We ran DFT (PBEsol) on the point defect P_{i} (q = 0) in B8 aluminum monophosphide (48-atom cell) and found that its density of states within about 0.4 eV of the Fermi level is 0.142 states/eV per atom. We ran DFT (r2SCAN) on the (100) facet of Si3Ge2Sn in I-4m2 (6.0 Å film, hydrogen-capped) and found that its electron affinity is 3.4 eV. When the (010) facet of BaLaAgS3 in P21/m (8.5 Å film) is calculated with DFT (r2SCAN), the electron affinity is 2.5 eV. When the point defect v_{N} (q = 0) (next to 3 Cr and 3 W) in W2MoCrN4 in P-6m2 (32-atom cell) is calculated with MGGAC, the density of states within about 0.4 eV of the Fermi level is 0.444 states/eV per atom. When YLu7N4Bi4 in I-42m is calculated with DFT (PBEsol), the volume is 21 Å³/atom. When the (100) facet of Hf8Sn in I4/mmm (9.5 Å film) is calculated with HISS, the work function is 3.5 eV. We ran hybrid DFT (HSE06) on the (100) facet of Ca3Cu2Al7 in C2/m (4.5 Å film) and found that its work function is 3.7 eV. When GdPdTl in P-62m is calculated with DFT (r2SCAN), the density of states within about 0.2 eV of the Fermi level is 0.585 states/eV per atom, the spin polarisation near the Fermi level is -11.97 % and the largest spin moment on one atom is 7.203 μB.